| Crystal | Case | Method | Remark | Projectile force F_proj [eV/Å] | Distance between the projectile and the nearest Si atom [Å] | Projectile depth below the topmost host atom (negative if above) [Å] |
|---|---|---|---|---|---|---|
| rearranged form of amorphous SiO2 with F | one impact of a neutral 25 eV Xe atom, incident along the normal, aimed at a point 0.1 Å from the highest Si atom, on a line that passes 0.89 Å from F 0.8 Å above the top and 0.10 Å from Si 0.4 Å below the top, slab at 0 K, at the moment of the greatest force on the projectile | r2SCAN molecular dynamics | one trajectory, not a mean; a learned potential made the glass | 17.0 | 2.03 | -1.16 |